Simulation summary

crystal, case, functional, remark, result
wurtzite CdSe (P63mc) with In on 2.78% of the Cd sites (4.9×10²⁰ cm⁻³), "periodic array of neutral dopants, at the undoped r2SCAN+rVV10 lattice, no spin-orbit coupling", LAK on r2SCAN geometries, not checked against measurements, ratio of free-electron concentration to dopant concentration 1
hexagonal InN (P63mc) with Se substituting for 6.25% of the N atoms (2.0×10²¹ cm⁻³), "neutral dopants in a periodic supercell, undoped r2SCAN lattice parameters, without SOC", DFT-r2SCAN, not checked against measurements, ratio of free-electron concentration to dopant concentration 1
GaP (space group F-43m) doped with 3.9×10²⁰ cm⁻³ Se occupying 1.56% of the P sublattice, "neutral dopants in a periodic supercell, undoped r2SCAN lattice parameters, without SOC", DFT-r2SCAN, not checked against measurements, ratio of free-electron concentration to dopant concentration 1
AlN (P63mc) with O on 1.39% of the N sites (6.7×10²⁰ cm⁻³), "periodic array of neutral dopants, at the undoped r2SCAN lattice, no spin-orbit coupling", LAK on r2SCAN geometries, not checked against measurements; one dopant per cell can't show mixed charge states, ratio of free-electron concentration to dopant concentration 1
monoclinic β-Ga2O3 (C2/m) with 1.67% of the Ga atoms replaced by P (6.3×10²⁰ cm⁻³), "ordered array of neutral impurities, 4 nearest-neighbor O, pure host's r2SCAN lattice, local symmetry Cs, spin-orbit coupling neglected", DFT-r2SCAN, not checked against measurements, ratio of free-electron concentration to dopant concentration 2
R3m InGaZnO4 with Sn substituted for 6.25% of the Zn atoms (7.7×10²⁰ cm⁻³), "Ga and Zn ordered into separate layers, periodic impurities in the neutral charge state, lattice vectors from r2SCAN before doping, SOC off", DFT-r2SCAN, not checked against measurements; one dopant per cell can't show mixed charge states, ratio of free-electron concentration to dopant concentration 2
InAlP2 (P-4m2) with Se on 6.25% of the P sites (1.4×10²¹ cm⁻³), "ordered alloy, periodic array of neutral dopants, at the undoped r2SCAN lattice, no spin-orbit coupling", LAK on r2SCAN geometries, not checked against measurements, ratio of free-electron concentration to dopant concentration 1
"MgZnO2, Pmc2₁ phase, with 6.25% of Mg replaced by Hf (1.3 × 10^21 cm^-3)", "ordered alloy, periodically repeated neutral dopants, lattice constants fixed at the undoped r2SCAN values, no SOC", HSE06 on r2SCAN geometries, not checked against measurements, ratio of free-electron concentration to dopant concentration 2; calculated bandgap of the undoped material 3.844 eV
2H-WSe2 (space group P63/mmc) with Cl replacing 1.56% of the Se atoms (5.0×10²⁰ cm⁻³), "layered crystal in bulk form, neutral dopant superlattice, r2SCAN+rVV10 cell parameters of the undoped host, SOC excluded", LAK on r2SCAN+rVV10 geometries, not checked against measurements; one dopant per cell can't show mixed charge states, ratio of free-electron concentration to dopant concentration 1
Zn2SnO4 (P4122) with 6.25% of the Zn sites occupied by Al (1.5×10²¹ cm⁻³), "neutral impurity under periodic boundary conditions, site surrounded by 6 O, site-symmetry group 2, cell held at the undoped r2SCAN lattice, without spin-orbit coupling", DFT-r2SCAN, not checked against measurements, ratio of free-electron concentration to dopant concentration 1
"substitutionally Br-doped w-CdSe (P6₃mc), Br_Se at 1.39% site fraction of the Se sublattice, 2.4×10²⁰ cm⁻³", "ordered doping with neutral centers, lattice parameters constrained to undoped r2SCAN+rVV10 values, excluding spin-orbit coupling", LAK on r2SCAN geometries, not checked against measurements, ratio of free-electron concentration to dopant concentration 1
rutile GeO2 (P42/mnm) containing 1.5×10²¹ cm⁻³ substitutional H on O sites (2.08% site fraction), "neutral dopants in a periodic supercell, undoped r2SCAN lattice parameters, without SOC", HSE06 on r2SCAN geometries, not checked against measurements; one dopant per cell can't show mixed charge states, ratio of free-electron concentration to dopant concentration 1
CdTe (space group F-43m) doped with 9.0×10²⁰ cm⁻³ I occupying 6.25% of the Te sublattice, "ordered doping with neutral centers, lattice parameters constrained to undoped r2SCAN+rVV10 values, excluding spin-orbit coupling", DFT-r2SCAN, not checked against measurements, ratio of free-electron concentration to dopant concentration 1
bulk AlP (F-43m) in which Ge substitutes for 6.25% of the Al (N_Ge = 1.5×10²¹ cm⁻³), "neutral dopants in a periodic supercell, undoped r2SCAN lattice parameters, without SOC", HSE06 on r2SCAN geometries, not checked against measurements; one dopant per cell can't show mixed charge states, ratio of free-electron concentration to dopant concentration 1
Sb-doped anatase TiO2 (I41/amd) with 1.56% of the Ti sites substituted (4.6×10²⁰ cm⁻³), "neutral dopants in a periodic supercell, undoped r2SCAN lattice parameters, without SOC", DFT-r2SCAN, not checked against measurements, ratio of free-electron concentration to dopant concentration 1
2H-WSe2 (space group P63/mmc) with Cl replacing 1% of the Se atoms (3.2×10²⁰ cm⁻³), "layered crystal in bulk form, neutral dopant superlattice, r2SCAN+rVV10 cell parameters of the undoped host, SOC excluded", r2SCAN on r2SCAN+rVV10 geometries, not checked against measurements, ratio of free-electron concentration to dopant concentration 1